Calculated properties

the reaction Ni(dmap)* + H* → Ni* + Hdmap* on Ni/Si-terminated NiSi(010) (axes b < a < c) (Hdmap: 1-dimethylamino-2-propanol, dmap: 1-dimethylamino-2-propoxide) was studied in optB88-vdW//rev-vdW-DF2 (remark: this method puts whole depositions too far uphill), where its reaction energy (each species adsorbed separately) equals 1.58 eV.
The etch step *RuCl2 + *Cl → RuCl3(g) (the Ru is an adatom, and takes Cl from the terrace) on RuAl(110) with a terrace Cl coverage of 1.0 nm⁻² (lateral cell area of 1.00 nm²) was studied in rev-vdW-DF2//r2SCAN+rVV10 (remark: not checked against measurements; its electronic state is in doubt; r2SCAN+rVV10's magnetism here may be an artefact), where its reaction energy (to the adsorbed products, before desorption) equals 0.63 eV and its reaction energy (to the adsorbed product in its lowest form found) equals 0.48 eV.
Within optB88-vdW//rev-vdW-DF2, the decomposition of adsorbed Ta(NH)I3 to adsorbed TaNI3 and adsorbed H on the nitrogen-terminated (10-11) face of ε-TaN (remark: this method puts whole depositions too far uphill; a pose with a barely broken bond is lower) is found to have a reaction energy (each species adsorbed separately) of -1.96 eV.
CH3OH* decomposition to CH2OH* + H* over Ir(111) in the presence of coadsorbed ethylcyclopentadienyl (EtCp) at 1.9 nm⁻² (simulation cell of 1.61 nm² in the surface plane) was studied in optB88-vdW//rev-vdW-DF2 (remark: not checked against measurements), where its reaction energy (each species adsorbed separately) equals 0.06 eV.
The etch step (*Si)GeF3 + HF(g) → *SiH + GeF4(g) (HF breaking the last Ge-Si back bond; once the site has reacted with 2 HF) on Si0.5Ge0.5(100)(2×1) with two H per dimer (one on each atom) (Ge center with bond distances of 1.73, 1.75 and 1.75 Å to F and 2.39 Å to Si before reaction, 2.39 Å bond cleaved, 1.22 nm² simulation cell) was studied in HSE06-D3(BJ)//r2SCAN+rVV10 with a CCSD(T) cluster correction (remark: not checked against measurements; may include the relief of strain in an etched pit; one random arrangement of the alloy), where its reaction energy (from the separated reactants to the separated products) equals 0.11 eV, its reaction energy (from the separated reactants to the adsorbed products, before desorption) equals -0.22 eV and its desorption energy of the gaseous product equals 0.32 eV.
Al(iPr-amd)(C2H5)* → Al(C2H5)* + iPr-amd* on the Al-terminated NiAl(100) surface (iPr-amd: N,N'-diisopropylacetamidinate) was studied in optB88-vdW//rev-vdW-DF2 (remark: this method puts whole depositions too far uphill), where its reaction energy (each species adsorbed separately) equals -0.40 eV.
the elementary step WO(C6H6)* + * → W(C6H6)* + O* on W(110) was studied in RPBE//rev-vdW-DF2 (remark: this method puts whole depositions too far uphill; an adsorbate's ring lies on the surface, and has nearly left its metal), where its reaction energy (each species adsorbed separately) equals 0.15 eV.
The etch step (*Ge)2(*GeF)GeF + F(g) → (*Ge)(*GeF)GeF2 + *Ge• (F• breaking the Ge-Ge back bond) on F-terminated Ge(100)-(2×1), one F per dimer atom (lateral cell area of 1.28 nm²) was studied in HSE06-D3(BJ)//r2SCAN+rVV10 (remark: not checked against measurements; a structure isn't fully relaxed; its electronic state is in doubt), where its reaction energy (from the separated reactants to the product) equals -2.77 eV.
BCl* → B* + Cl* on Rh(100) was studied in optB88-vdW//rev-vdW-DF2 (remark: not checked against measurements), where its reaction energy (each species adsorbed separately) equals -0.63 eV.
Within RPBE//r2SCAN+rVV10, the etch step (*Si)2SiI2 → the surface without it + SiI2(g) (SiI2 leaving; once the site has reacted with 1 HI) on Si(111) with a monolayer of H (one on each outermost Si atom) (periodic slab with a lateral area of 1.15 nm²) (remark: not checked against measurements; the product is barely a minimum) is found to have a reaction energy (to the adsorbed products, before desorption) of 1.78 eV.
Within RPBE//rev-vdW-DF2, CH3C(CH2)CH3* → CH3C(CH2)CH2* + H* on Al/Cu-terminated η2-CuAl(001) (axes b < c < a) (remark: not checked against measurements) is found to have a reaction energy (each species adsorbed separately) of -0.03 eV.
The reaction CH3* + H* → CH4(g) (recombinative desorption) at two bonded surface atoms (Ga-CH3 and P-H) on otherwise uncovered (110) surface of GaAs (1.35 nm² slab cell) was studied in ωB97M-V//r2SCAN+rVV10 (remark: not checked against measurements), where its reaction energy (to the separated products) equals 0.24 eV, its reaction energy (to the adsorbed products, before desorption) equals 0.02 eV and its desorption energy of the gaseous product equals 0.22 eV.
Within RPBE//r2SCAN+rVV10, the reaction H* + Br* → HBr(g) (recombinative desorption) at the two atoms of one dimer (Ge-H and Sn-Br) on otherwise hydrogen-terminated Ge(001) 2x1 surface (2.56 nm² slab cell) (remark: not checked against measurements) is found to have a reaction energy (to the separated products) of 1.47 eV, a reaction energy (to the adsorbed products, before desorption) of 1.48 eV and a desorption energy of the gaseous product of -0.01 eV.
cyclo[CH(O)CHCHCHCH]* → C5H5* + O* on the Pt(111) surface was studied in rev-vdW-DF2 (remark: not checked against measurements), where its reaction energy (each species adsorbed separately) equals -0.20 eV.
SiClI2* → SiI2* + Cl* on Si-terminated HfSi(210) (b < c < a) was studied in RPBE//rev-vdW-DF2 (remark: not checked against measurements), where its reaction energy (each species adsorbed separately) equals -0.47 eV.
Within r2SCAN+rVV10//rev-vdW-DF2, the reaction Mo(CH2CHCH2)Cp(CO)2* + O* → Mo(CH2CCH2)Cp(CO)2* + OH* on Mo(111) (remark: this method puts whole depositions too far uphill) is found to have a reaction energy (each species adsorbed separately) of 0.15 eV.
The etch step *Ni + *Br → NiBr(g) (the Ni is an adatom, and takes Br from the terrace) on Ni(111) with a terrace Br coverage of 1.2 nm⁻² (lateral cell area of 0.83 nm²) was studied in RPBE//r2SCAN+rVV10 (remark: not checked against measurements), where its reaction energy (to the adsorbed products, before desorption) equals -0.16 eV.
The reaction O-H* + O-Mn(iPr-amd)* → (O)2Mn* + HiPr-amd (later ligand exchange; following O-H* + Mn(iPr-amd)2 → O-Mn(iPr-amd)* + HiPr-amd; the grafted Mn is bonded to one O and one OH of the surface; iPr-amd = N,N'-diisopropylacetamidinato) on amorphous SiO2 with 4.1 OH/nm² (1.45 nm² slab cell) was studied in ωB97M-V//r2SCAN+rVV10 (remark: not checked against measurements; one patch of a glass that a learned potential made), where its reaction energy (to the separated products, at the best site found) equals 1.05 eV.
bond cleavage in BH3* to yield BH2* and H* on Ru(10-15) with an acetylacetonate adlayer of 1.8 ligands nm⁻² (1.69 nm² cell, acac: acetylacetonate) was studied in rev-vdW-DF2 (remark: not checked against measurements), where its reaction energy (each species adsorbed separately) equals -0.73 eV.
the reaction CuO(iPr-amd)* → CuO* + iPr-amd* on Cu(111) (iPr-amd: N,N'-diisopropylacetamidinate) was studied in optB88-vdW//rev-vdW-DF2 (remark: this method puts whole depositions too far uphill), where its reaction energy (each species adsorbed separately) equals 0.80 eV.
Within RPBE//rev-vdW-DF2, the reaction Hf(HN(CH3)2)Cp(NH)* → HfCp(NH)* + HN(CH3)2* on Hf/N-terminated HfN(100) (remark: this method puts whole depositions too far uphill) is found to have a reaction energy (each species adsorbed separately) of -0.63 eV.
The reaction O-H* + BCl3 → O-BCl2* + HCl (first ligand exchange) on chlorinated α-Al2O3(0001), with 5.1 terminal Cl and 5.1 bridging OH per nm² (1.37 nm² cell) was studied in r2SCAN+rVV10 (remark: not checked against measurements; other bonds change too), where its reaction energy (from the separated reactants to the separated products) equals 0.94 eV, its reaction energy (from the separated reactants to the adsorbed products, before desorption) equals 0.80 eV and its desorption energy of the gaseous product equals 0.14 eV.
the reaction MoO2Cl2* + SiI3* → MoO2Cl* + SiClI3* on Mo/Si-terminated tetragonal MoSi2(110) was studied in RPBE//rev-vdW-DF2 (remark: this method puts whole depositions too far uphill), where its reaction energy (each species adsorbed separately) equals 0.50 eV.
the reaction Al(CH3CH(CH2)CH3)(acac)* → Al(acac)* + CH3CH(CH2)CH3* on Al/Cu-terminated θ-CuAl2(101) (acac: acetylacetonate) was studied in optB88-vdW//rev-vdW-DF2 (remark: this method puts whole depositions too far uphill), where its reaction energy (each species adsorbed separately) equals 0.84 eV.
the reaction ZrCp2* → Zr(Cp)* + (Cp)* on Al-terminated D023-ZrAl3(110) was studied in optB88-vdW//rev-vdW-DF2 (remark: this method puts whole depositions too far uphill), where its reaction energy (each species adsorbed separately) equals -0.47 eV.
the surface step CoH* + H* → Co* + H2* on the Co/Si-terminated CoSi2(110) surface was studied in r2SCAN+rVV10//rev-vdW-DF2 (remark: this method puts whole depositions too far uphill), where its reaction energy (each species adsorbed separately) equals 0.11 eV.
the elementary step CH3CHCH2* + * → CH2CHCH2* + H* on Ni2Al3(10-11) with Al termination was studied in RPBE//rev-vdW-DF2 (remark: not checked against measurements), where its reaction energy (each species adsorbed separately) equals 0.04 eV.
Within r2SCAN+rVV10, the reaction B-O + HBr → B-Br + H-O of one molecule with one B-O bond in borophosphosilicate glass with three B and two P to 14 Si (modelled as Si28B6P4O75) (at one 1.35 Å bond picked for a low product, with the attacked B bonded to 3 O, and the leaving O to 1 B and 1 Si at an angle of 134° to the bond) (remark: this method missed its lab check on reaction energies; the glass is a bond-switching model; the attacked bond doesn't fully break) is found to have a reaction energy (from the free gas and the empty glass, negative if favourable) of -0.33 eV.
the reaction SiH3CH3* → CH3* + SiH3* on Si-terminated NbSi2(10-12) whose surface already holds 3.9 N(CH3)2 per nm² (simulation cell of 1.53 nm² in the surface plane) was studied in r2SCAN+rVV10//rev-vdW-DF2 (remark: not checked against measurements; an adsorbed state may be short-lived), where its reaction energy (each species adsorbed separately) equals -0.25 eV.
The ligand transfer F* + TiCl4 → Cl* + TiFCl3, which hands Cl to a top Hf atom (originally bonded to 5 F and 3 O) on fluorinated m-HfO2(-111) with 18.3 F/nm² (lateral cell area of 1.31 nm²) was studied in RPBE//r2SCAN+rVV10 (remark: not checked against measurements; the ligand ends on another atom; the starting site has a lower form; the surface is metastable, as it has a lower form), where its reaction energy (from the most strongly bound state found to the separated products) equals -0.48 eV.
Within RPBE//rev-vdW-DF2, the reaction Si2H6* → SiH3SiH2* + H* on Ni-terminated δ-Ni2Si(100) (axes b < a < c) precovered with 5.7 CO per nm² (1.05 nm² cell) (remark: not checked against measurements; an adsorbate has partly split; it may split as it lands; the layer rearranges into a higher form than its reference, and a lower one may exist) is found to have a reaction energy (each species adsorbed separately) of -0.33 eV.
The ligand transfer F* + GaCl3 → Cl* + GaFCl2, which hands Cl to a top In atom (originally bonded to 3 O and 3 F) on fluorinated (111) surface of cubic bixbyite In2O3, 3.4 F atoms/nm² (lateral cell area of 1.78 nm²) was studied in ωB97M-V//r2SCAN+rVV10 (remark: not checked against measurements), where its reaction energy (from the separated reactants to the separated products) equals -0.06 eV, its reaction energy (from the separated reactants to the adsorbed products, before desorption) equals -2.37 eV and its desorption energy of the gaseous product equals 2.31 eV.